Within HSE06, a nearest-neighbor Fe_{Ga}–C_{O} pair in monoclinic Ga2O3 (charge +3, spin 2, on the Ga site with 6 O at a mean 2.00 Å and the O site with 3 Ga at a mean 1.87 Å, about Cs symmetry, nucleus: O with 3 Ga at 1.93 to 2.03 Å and 1 Fe at 1.97 Å, 1.97 Å from the atom with the most spin, mean of 2 alike) (remark: the sign means little, as η is near 1) is found to have a quadrupole coupling eQVzz/h of ¹⁷O of -1.67 MHz and a field-gradient asymmetry η of 0.92.
Within r2SCAN on HSE06 geometries, C on O's site next to Sc on Zr's site in monoclinic ZrO2 (P21/c) (charge 0, spin 1/2, on the O site with 3 Zr at a mean 2.09 Å, about C1 symmetry, nucleus: O with 4 Zr at 2.12 to 2.30 Å, 2.64 Å from the atom with the most spin) (remark: this charge is never the stable one) is found to have a quadrupole coupling eQVzz/h of ¹⁷O of -0.76 MHz and a net spin on the atom (in its Voronoi cell) of 0.037 electrons.